{"compound": "Al₉MoNb₂", "space_group": "Fmmm", "method": "BEEF-vdW", "remark": "doubtful: the cell and its end members may not have kept one structure", "mixing energy relative to NbAl₃ and MoAl₃ in the I4/mmm structure [meV/atom]": -3.781}